Simulation summary

Compound; Space group; Case; Functional; Remark; Dissolution energy of Cd from bulk Cd (Hf-rich) [eV]; Dissolution energy of Cd from bulk Cd (C-rich) [eV]
HfC; Fm-3m; Cd on Hf's site, rich limits set by the pure elements or spontaneous vacancies, ignoring other compounds; r²SCAN; not checked against measurements; 6.47; 5.02